Mg₃LiGe₈ (No. 166) was studied in PBEsol, where its computed band gap equals 0.0 eV.
Zn₂HgMg₂Te₅ (No. 160) (+2.25% shear, axes [0001] and [11-20]) was studied in r2SCAN, where its computed band gap equals 1.0 eV.
Within HSE06, Hg₂Cd₂MgSe₅ (No. 119) (uniaxial [110] strain of -2.4%) is found to have a computed band gap of 0.9 eV.
RbCs₃Br₄ (No. 65) was studied in SCAN, where its computed band gap equals 4.8 eV.
Hf4N (Pm-3m) (-0.75% uniaxial strain along [001]) was studied in HSE06, where its computed band gap equals 0.0 eV.
PbSrBa₂Se₄ (No. 10) (under biaxial strain of +2.25% in the (001) plane) was studied in PBEsol, where its computed band gap equals 2.1 eV.
stannite SnCdAg₂S₄ (constrained to the Ag₂ZnSnS₄ lattice) was studied in sX-LDA, where its computed band gap equals 1.2 eV.
Ga₃P₂As (No. 156) (under biaxial strain of -2.25% in the (0001) plane) was studied in GW (G₀W₀@PBE), where its computed band gap equals 1.6 eV.
Within PBEsol, TaSn2S2Se4 (P3m1) is found to have a computed band gap of 0.0 eV.
LiZnPO4 (I-4) (-1% uniaxial strain along [100]) was studied in optB88-vdW+U, where its computed band gap equals 4.8 eV.
Within rev-vdW-DF2, Nb₅TaLi₂O₁₆ (No. 1) is found to have a computed band gap of 2.9 eV.
Zr₃NbC₂N₂ (No. 65) was studied in HSE06, where its computed band gap equals 0.0 eV.